compound & space group & case & theory & remark & calculated E$_{g}$ [eV] & experiment \\
\hline
tetragonal MnN$_{2}$Sn & I-42d & at the lattice parameters of ZnSnN$_{2}$ & GGA-PBEsol & - & 0.00 & - \\
cubic AuBa$_{2}$Sb & Fm-3m & - & GGA-PBEsol & - & 0.55 & - \\
cubic CaF$_{6}$In & Fm-3m & - & HSE & - & 0.00 & - \\
rhombohedral GeSc$_{2}$SiTe$_{6}$ & R3 & - & DD-RSH-CAM & - & 1.27 & - \\
monoclinic AlIn$_{3}$S$_{6}$ & Cm & at the lattice parameters of In$_{3}$AlSe$_{6}$ & r2SCAN+D3(BJ) & - & 1.26 & - \\
hexagonal AlPtTi & P6$_{3}$/mmc & +2.4% [11-20] uniaxial strain & GGA-PBEsol & - & 0.00 & - \\
rhombohedral barium bismuth oxide & - & (11-20) biaxial strain, ε = +1.5% & HSE03 & doubtful: the cells may differ in a second way, such as a distortion that only some of them made, so their differences needn't come from the stated change & 0.57 & - \\
orthorhombic BiMgPSn & I2$_{1}$2$_{1}$2$_{1}$ & - & HSE & - & 0.45 & - \\
half-Heusler YNiBi & F-43m & - & HSE & doubtful: the run may have ended in a false, metastable or unconverged electronic or spin state & 0.31 & - \\
tetragonal WO$_{3}$ (tungstic oxide) & P4/nmm & shear strain of +3% between the [001] and [110] directions & HSE & - & 1.76 & unstrained WO3 (phase not stated): band gap = 2.8 eV (indirect, approximate) \\
Cd3Zn2STe4 & Cm & -2.4% biaxial strain in the (010) plane & HISS & - & 2.12 & - \\
trigonal Cd$_{2}$Ga$_{2}$S$_{5}$ & P-3m1 & - & HSE06+D3 & - & 1.45 & - \\
trigonal Ca$_{3}$STe$_{2}$ & P-3m1 & at the lattice parameters of Sr$_{3}$STe$_{2}$ & M08-HX & - & 4.73 & - \\
orthorhombic SnTiV$_{2}$ & Ama2 & at the lattice parameters of TiNb$_{2}$Sn & GGA-PBEsol & - & 0.00 & - \\
YScF6 & Fm-3m & - & GGA-PBEsol & - & 6.86 & - \\
Mg4CdSSe4 & Imm2 & - & LDA & - & 2.00 & - \\
YTaO4 & Pnc2 & on the lattice of ScTaO4 & HSE & - & 5.19 & unstrained YTaO4 (phase not stated): optical gap = 5.0 eV (luminescence excitation spectrum) \\
tetragonal BiKO$_{6}$Ti$_{2}$ & P4mm & - & PBE0 & doubtful: it relaxed to a cell whose proportions differ from the given one's by over 8% & 4.71 & K0.5Bi0.5TiO3 (alloy, P4mm): optical gap = 3.01 eV (ceramic, direct, (αhν)^2 plot, UV-visible Tauc plot) \\
orthorhombic Hf$_{2}$Pd$_{3}$Zn$_{6}$Zr & Imm2 & - & HSE & - & 0.00 & - \\
rhombohedral Cu$_{4}$InLa$_{3}$O$_{8}$ & R-3m & - & r²SCAN & - & 1.94 & - \\
monoclinic Cd$_{2}$PbRb$_{2}$Se$_{4}$ & C2/m & - & r2SCAN+rVV10 & - & 1.57 & - \\
cubic O$_{8}$TiZn$_{6}$ & Fm-3m & - & HISS & - & 4.34 & - \\
trigonal OSe$_{2}$Sr$_{3}$ & P-3m1 & at the lattice parameters of Sr$_{3}$OS$_{2}$ & DD-RSH-CAM & - & 3.34 & - \\
rhombohedral HfIn$_{3}$Sc$_{3}$Se$_{8}$ & R-3m & - & HSEsol & - & 0.50 & - \\